DFT results

When a single Cu-for-Si substitution in the terminating Si plane of TaSi2(10-12) is calculated with BEEF-vdW on rescaled rev-vdW-DF2 geometries (remark: the same calculation in rev-vdW-DF2 missed its lab check on pure metals; metastable, as a structure with a displaced host atom lies lower), the substitution energy (Cu taken from solid Cu, Si returned to solid Si) is 1.58 eV and the segregation energy (from the like site 4.2 Å deep, negative if this site is favored) is 0.25 eV.
We ran BEEF-vdW on rescaled rev-vdW-DF2 geometries on W in place of one Co atom 3.0 Å below the Co/Si-terminated CoSi(100) surface (remark: the same calculation in rev-vdW-DF2 missed its lab check on pure metals; the clean slab may be magnetic) and found that its substitution energy (W taken from solid W, Co returned to ferromagnetic solid Co) is 2.13 eV.
When Al in place of one Si atom 2.5 Å below the Si-terminated tetragonal MoSi2(112) surface is calculated with RPBE on rescaled rev-vdW-DF2 geometries (remark: the same calculation in rev-vdW-DF2 missed its lab check on pure metals), the substitution energy (Al taken from solid Al, Si returned to solid Si) is 0.20 eV and the segregation energy (from the like site 4.4 Å deep, negative if this site is favored) is 0.02 eV.
We ran RPBE on rescaled rev-vdW-DF2 geometries on In in place of one Rh atom 4.5 Å below the stepped Rh(211) surface (remark: the same calculation in rev-vdW-DF2 missed its lab check on pure metals) and found that its substitution energy (In taken from gaseous InH3 minus 3/2 H2, Rh returned to solid Rh) is -1.75 eV.
We ran BEEF-vdW on rescaled rev-vdW-DF2 geometries on chlorine substituted for one titanium atom lying 4.2 Å beneath the aluminum-terminated (110) surface of gamma TiAl (indices of the four-atom cell) (remark: the same calculation in rev-vdW-DF2 missed its lab check on pure metals) and found that its substitution energy (Cl taken from gaseous HCl minus ½ H2, Ti returned to solid Ti) is 2.45 eV.
When substitutional Cu at the Al site 4.3 Å below the Al/Rh-terminated RhAl(110) surface is calculated with RPBE on rescaled rev-vdW-DF2 geometries (remark: the same calculation in rev-vdW-DF2 missed its lab check on pure metals), the substitution energy (Cu taken from solid Cu, Al returned to solid Al) is 1.77 eV.
We ran r²SCAN+rVV10 on rescaled rev-vdW-DF2 geometries on a single Sb-for-Co substitution 2.1 Å under the mixed Al–Co termination of CoAl(110) (remark: the same calculation in rev-vdW-DF2 missed its lab check on pure metals; the slab may have a lower magnetic state; metastable, as a structure with a displaced host atom lies over 1 eV lower) and found that its substitution energy (Sb taken from gaseous SbH3 minus 3/2 H2, Co returned to ferromagnetic solid Co) is 1.92 eV and its segregation energy (from the like site 4.1 Å deep, negative if this site is favored) is -1.57 eV.
When a single Pt_Si defect 1.5 Å beneath the Si-terminated IrSi(011) surface (axes b < a < c) is calculated with RPBE on rescaled rev-vdW-DF2 geometries (remark: the same calculation in rev-vdW-DF2 missed its lab check on pure metals), the substitution energy (Pt taken from solid Pt, Si returned to solid Si) is 2.42 eV.
When one S atom filling a monovacancy 1.9 Å beneath the Pd(100) surface (S relaxes off the site) is calculated with rev-vdW-DF2 (remark: this method missed its lab check on pure metals), the substitution energy (S taken from gaseous H2S minus H2, Pd returned to solid Pd) is -0.51 eV and the segregation energy (from the like site 3.9 Å deep, negative if this site is favored) is -0.40 eV.
We ran RPBE on rescaled rev-vdW-DF2 geometries on a single Pt-for-Si substitution 4.9 Å under the mixed Ni–Si termination of NiSi(111) (axes b < a < c) (remark: the same calculation in rev-vdW-DF2 missed its lab check on pure metals) and found that its substitution energy (Pt taken from solid Pt, Si returned to solid Si) is 1.23 eV.
We ran BEEF-vdW on rescaled rev-vdW-DF2 geometries on the C54-TiSi2(111) slab with one In atom substituted at the Ti site 1.0 Å below its Si-terminated surface (axes a < b < c, In relaxes off the site) (remark: the same calculation in rev-vdW-DF2 missed its lab check on pure metals; the clean surface is partly reconstructed) and found that its substitution energy (In taken from gaseous InH3 minus 3/2 H2, Ti returned to solid Ti) is 0.04 eV and its segregation energy (from the like site 4.7 Å deep, negative if this site is favored) is -2.34 eV.
We ran DFT-r2SCAN on Zr_Ta substitutional defect in amorphous Ta36Si14N50 (mean over sites) (remark: not checked against measurements; a learned potential made the glass; only 1 site gave a value) and found that its substitution energy (against bulk Zr and bulk Ta) is -0.72 eV.
When a single As-for-Ni substitution 4.2 Å under the mixed Al–Ni termination of NiAl(110) is calculated with BEEF-vdW on rescaled rev-vdW-DF2 geometries (remark: the same calculation in rev-vdW-DF2 missed its lab check on pure metals), the substitution energy (As taken from gaseous AsH3 minus 3/2 H2, Ni returned to ferromagnetic solid Ni) is 2.02 eV.
We ran rev-vdW-DF2 on As in place of one Ru atom 4.2 Å below the Ru/Si-terminated CsCl-type RuSi(110) surface (remark: this method missed its lab check on pure metals) and found that its substitution energy (As taken from gaseous AsH3 minus 3/2 H2, Ru returned to solid Ru) is 3.45 eV.
When the PtSi(011) slab with one Mo atom substituted at the Pt site 4.0 Å below its Si-terminated surface (axes b < a < c) is calculated with r²SCAN+rVV10 on rescaled rev-vdW-DF2 geometries (remark: the same calculation in rev-vdW-DF2 missed its lab check on pure metals), the substitution energy (Mo taken from solid Mo, Pt returned to solid Pt) is 0.94 eV.
We ran r²SCAN+rVV10 on rescaled rev-vdW-DF2 geometries on a single O_Si defect 6.1 Å beneath the Si-terminated CoSi2(111) surface (O relaxes off the site) (remark: the same calculation in rev-vdW-DF2 missed its lab check on pure metals; the thin clean slab is slightly more stable with its upper planes slid; in this small cell a structure with slid planes lies lower) and found that its substitution energy (O taken from gaseous H2O minus H2, Si returned to solid Si) is 3.11 eV.